NiSi (Pmmn, No. 59), sheared by +2.25% between the [001] and [010] axes by HSE → electronic DOS in a window of about ±0.2 eV centered on the Fermi energy 0.187 states/eV per atom, mean Fermi velocity ⟨vF⟩ 8.374 10⁵ m/s
Al3Si2Y2 (C2/m, No. 12), -2.4% isotropic strain within the (100) plane by r²SCAN+SOC → electronic DOS in a window of about ±0.2 eV centered on the Fermi energy 0.279 states/eV per atom
Zr3O (P6322) by optB86b-vdW → electronic DOS in a window of about ±0.2 eV centered on the Fermi energy 0.718 states/eV per atom
AgSr5 (P4/mmm, No. 123) by DFT-LDA → electronic DOS in a window of about ±0.2 eV centered on the Fermi energy 1.040 states/eV per atom, Hill-averaged shear modulus GH 11.08 GPa, modulus of elasticity (Hill average) 28.92 GPa, stiffness matrix element C11 48.55 GPa, stiffness matrix element C12 4.69 GPa, stiffness matrix element C13 20.26 GPa
Cd4PbTe5 (R-3m, No. 166) by DFT-LDA (remark: doubtful) → electronic DOS in a window of about ±0.2 eV centered on the Fermi energy 0.347 states/eV per atom
C3HfTa2V (R3m, No. 160) by r²SCAN → electronic DOS in a window of about ±0.2 eV centered on the Fermi energy 0.629 states/eV per atom
MgAu2Ga (Fm-3m), on the lattice of MgAu2Al by HSE → electronic DOS in a window of about ±0.2 eV centered on the Fermi energy 0.216 states/eV per atom
Ce2Cl5N2 (Cmmm, No. 65), at 3 gigapascals by GGA-PBEsol (remark: doubtful) → electronic DOS in a window of about ±0.2 eV centered on the Fermi energy 0.893 states/eV per atom
CoRu3Ti3W (P4mm, No. 99) by HSE → electronic DOS in a window of about ±0.2 eV centered on the Fermi energy 0.243 states/eV per atom, spin polarization near EF 15.99 %, highest spin magnetic moment among all atomic sites 1.940 Bohr magnetons
Fe2PtRh5 (I4/mmm, No. 139) by r²SCAN → electronic DOS in a window of about ±0.2 eV centered on the Fermi energy 0.714 states/eV per atom, spin polarization near EF -0.28 %, highest spin magnetic moment among all atomic sites 3.285 Bohr magnetons
IrRh2Fe3Pt2 (Fmmm), on the lattice of IrRh2Fe3Co2 by GGA-PBEsol → electronic DOS in a window of about ±0.2 eV centered on the Fermi energy 1.121 states/eV per atom, spin polarization near EF 3.54 %, highest spin magnetic moment among all atomic sites 2.568 Bohr magnetons
BiMoN2 (R-3m, No. 166) by HSE → electronic DOS in a window of about ±0.2 eV centered on the Fermi energy 0.524 states/eV per atom, mean Fermi velocity ⟨vF⟩ 5.414 10⁵ m/s